First-principles data

silicon, tantalum substitutional (Ta_Si), charge 0, spin 1/2, about D2d symmetry, nucleus: Ta with 4 Si at 2.51 Å, part of the defect and with the most spin
functional: PBEsol on HSE06 geometries
remark: transition-metal guests' couplings missed their lab check; much of the isotropic part may be the PAW potential's error; the PAW potential made test molecules' isotropic parts too large; the orbital term is left out, and may be large; the isotropic part lacks core polarization
A_iso(¹⁸¹Ta): -25.1 MHz

beta-silicon nitride, tantalum in an interstitial position (Ta_i), charge +3, spin 1, about S6 symmetry, nucleus: Ta with 6 N at 2.34 Å, part of the defect and with the most spin
functional: PBEsol on HSE06 geometries
remark: transition-metal guests' couplings missed their lab check; much of the isotropic part may be the PAW potential's error; the PAW potential made test molecules' isotropic parts too large; the orbital term is left out, and may be large; the isotropic part lacks core polarization
A_iso(¹⁸¹Ta): -240 MHz